DFT results

amorphous InGaZnO4 (cooled at 270 K/ps), 13 O atoms (those within 4 Å of the defect) at an O vacancy (charge +2; the missing O was bonded to 2 In and 1 Ga; nearest metals Ga at 2.1 Å, In at 2.4 Å, In at 2.8 Å, Ga at 3.5 Å and In at 3.8 Å) / DFT-r2SCAN (remark: not checked against measurements; a learned potential made the glass; includes a lasting rearrangement of the glass; without the cell's charged background, about 0.2 eV higher per unit of positive charge) / mean initial-state O 1s core-level shift (CLS) in binding energy vs. the same atoms without the defect 0.36 eV